DFT results

MgPbO2 (P4mm) was studied in r2SCAN+rVV10, where its theoretical smallest valence-to-conduction band gap at the same k-point equals 2.698 eV. Within r²SCAN, Cd₄Se₃Te (Cm, monoclinic) (+1.12% shear strain between [010] and [100]) is found to have a directionally averaged hole effective mass (harmonic mean) of 0.228 m₀, an E(ε) − E(0) of 0.131 meV/atom and a shear stress τ of 0.122 GPa. Within HSE, anatase TiO2 (I41/amd) (+1% uniaxial strain along [001]) is found to have a theoretical smallest valence-to-conduction band gap at the same k-point of 3.992 eV. When unstrained TiO2 (anatase, I41/amd) is measured, the smallest direct gap is 3.5 eV. Within PBE0@PBE, SnHfCa₂O₆ (Fm3̄m, cubic) (on the lattice of Sr2HfSnO6) is found to have a theoretical smallest valence-to-conduction band gap at the same k-point of 5.626 eV. Within GGA-PBEsol, SnTe₂ (Fd3̄m, cubic) is found to have a density of states N(E) averaged over approximately E_F ± 0.4 eV of 0.679 states/eV per atom. Within MACE-MPA-0 (machine-learned potential), MgZn6O7 (Imm2) (+2% biaxial strain in the (001) plane) is found to have an E(ε) − E(0) of 2.995 meV/atom and a ⟨σ_∥⟩ (tension positive) of 1.865 GPa. Within PET-MAD-S 1.6 (machine-learned potential), Ru₄NbMoTi₂ (Pmmm, orthorhombic) is found to have a formation energy from the elements of -0.43 eV/atom. Zr₂BiCsO₆ (P4/mmm, tetragonal) was studied in SevenNet-l3i5 (machine-learned potential), where its stiffness matrix element C44 equals 50.95 GPa.